DFT results

Q: What does r²SCAN with HSE06 band edges give for a Pd3B contact on Ge(110) (remark: this method failed its lab check)?
A: The electron barrier is 0.66 eV and the hole barrier is -0.01 eV.

Q: What does r²SCAN+rVV10 give for the orthorhombic Ru2Si(001)/tetragonal SnO2(110) interface?
A: The shortest distance across is 1.74 Å and the interface dipole is -1.43 eV.

Task: estimate the r²SCAN with HSE06 band edges result for a Bi contact on Ge(110).
Answer: electron barrier 0.64 eV and hole barrier 0.02 eV

Q: What does r²SCAN+rVV10 give for the fluorite-type PtIn2(111)/hexagonal ZnS(0001)A [4H polytype] interface (remark: this method failed a lab check: work of separation)?
A: The work of separation is 0.78 J/m².